First-principles data

GaInO4Zn in P2/m, Al_{Zn}-V_{In} associate, Ga and Zn ordered in rows, charge -2, on the In site with 6 O at 2.15 to 2.21 Å, atom: O with 1 Al at 1.75 Å and 2 In at 2.11 Å, 1.7 Å from the defect by r2SCAN ΔSCF (remark: such values missed their lab check) -> oxygen 1s core-electron binding energy minus its value at the same site in the defect-free lattice -0.99 eV, O 1s XPS chemical shift vs. the mean of all oxygen sites in the defect-free crystal -1.23 eV, O 1s BE shift due to initial-state effects, relative to the same lattice site in the pristine bulk -1.46 eV, final-state relaxation contribution to the O 1s BE shift from the perfect-lattice value at the same site 0.47 eV